Calculated properties

At the r²SCAN+rVV10 level, CsRbMgGeTe4 in C2 shows a bulk modulus K of 13 GPa.
According to r2SCAN meta-GGA, the (321) surface of Mg5Tl2Ga in No. 140 has a surface energy σ of 0.61 J/m2.
According to at 0 K, r²SCAN, GeSiSe4 in No. 82 has a largest clamped electro-optic coefficient of 6.07 pm/V, a maximum clamped n³r/ε (ε along the applied field) of 11.07 pm/V and a clamped (n³r)_max of 94.4 pm/V.
According to HSE06 hybrid DFT, CsTaO3 in No. 14 has a calculated E_g^dir of 5.85 eV, a calculated band gap with SOC of 5.82 eV, a mass per unit volume of 6.23 g cm⁻³ and a ΔE vs. competing phases of 4 meV/atom.
According to r2SCAN meta-GGA, PdP3 in No. 204 has a bulk modulus K of 115 GPa.
According to r2SCAN meta-GGA, CsVO3 in No. 57 (temperature: 300) has a r2SCAN BTE lattice thermal conductivity along c at 300 K of 1.68 W/m-K.
At the r2SCAN meta-GGA level, SrMg2F6 in No. 62 shows a calculated E_g^dir of 7.90 eV.
According to HSE06 hybrid DFT, Li2BaMo2O8 in C2/c has a calculated E_g^dir of 5.93 eV and a calculated band gap with SOC of 5.87 eV.